DFT results

compound, space group, system, method, result
Ga2InScO6, P-3m1, +2% biaxial strain in the (0001) plane, PET-MAD-S 1.6 (machine-learned potential), energy relative to the unstrained structure 8.300 meV/atom; mean biaxial stress (tension positive) 5.693 GPa
ordered MoS0.5Se1.5, -, "isolated sheet, -1% uniaxial strain in its plane, at right angles to a shortest lattice vector", GFN1-xTB (tight binding), "energy relative to the unstrained structure 0.773 meV/atom; in-plane uniaxial stress (+ tensile, − compressive) -0.781 N/m"
GeSi2, C2/m, -3% biaxial strain in the (001) plane, GFN1-xTB (tight binding), energy relative to the unstrained structure 22.90 meV/atom; mean biaxial stress (tension positive) -5.603 GPa
C, -, "isolated sheet, +4.8% uniaxial strain in its plane, at right angles to a shortest lattice vector", DFT (PBEsol), "energy relative to the unstrained structure 59.88 meV/atom; in-plane uniaxial stress (+ tensile, − compressive) 14.81 N/m"
SnGaNi6, P-6m2, +2.4% biaxial strain in the (0001) plane, DFT-LDA, energy relative to the unstrained structure 13.26 meV/atom; mean biaxial stress (tension positive) 7.609 GPa
BiTlSe2, R-3m, -1% biaxial strain in the (0001) plane, SevenNet-l3i5 (machine-learned potential), energy relative to the unstrained structure 0.960 meV/atom; mean biaxial stress (tension positive) -0.498 GPa
NaPO3, R-3c, +1.5% biaxial strain in the (0001) plane, SevenNet-0 (machine-learned potential), energy relative to the unstrained structure 1.244 meV/atom; mean biaxial stress (tension positive) 0.873 GPa
Y5LaO9, Cm, +0.8% biaxial strain in the (001) plane, PET-OMAD-S (machine-learned potential), energy relative to the unstrained structure 1.404 meV/atom; mean biaxial stress (tension positive) 1.941 GPa
Sn4Ge4Se7Te, Pm, "+3% uniaxial strain along [100], other dimensions held", rVV10, energy relative to the unstrained structure 2.559 meV/atom; uniaxial stress σ (positive in tension) 0.935 GPa
orthorhombic NiMnGe, -, +2.4% uniaxial strain along [010], PET-OMat-S (machine-learned potential), energy relative to the unstrained structure 1.916 meV/atom; uniaxial stress σ (positive in tension) 2.062 GPa
Ti2SrBaO6, P4/mmm, -1.5% uniaxial strain along [001], DFT (PBEsol), energy relative to the unstrained structure 2.627 meV/atom; uniaxial stress σ (positive in tension) -4.469 GPa
ordered Mg0.5Zn0.5O, Cm, -1.5% biaxial strain in the (001) plane, rigid-ion Morse (force field), energy relative to the unstrained structure 2.602 meV/atom; mean biaxial stress (tension positive) -2.372 GPa
AlGaIn2N4, I-4, -1.5% biaxial strain in the (001) plane, PBE+D3, energy relative to the unstrained structure 3.726 meV/atom; mean biaxial stress (tension positive) -3.044 GPa
Fe2C, Pnnm, -1.5% biaxial strain in the (100) plane, SevenNet-l3i5 (machine-learned potential), energy relative to the unstrained structure 2.569 meV/atom; mean biaxial stress (tension positive) -2.950 GPa
ZnGaInO4, R3m, "+2.4% biaxial strain in the (0001) plane, other dimensions held", PET-OMat-S (machine-learned potential), energy relative to the unstrained structure 14.14 meV/atom; mean biaxial stress (tension positive) 7.302 GPa
NbTi3O8, Immm, "-1.5% biaxial strain in the (001) plane, other dimensions held", PET-OMat-S (machine-learned potential), energy relative to the unstrained structure 9.194 meV/atom; mean biaxial stress (tension positive) -9.270 GPa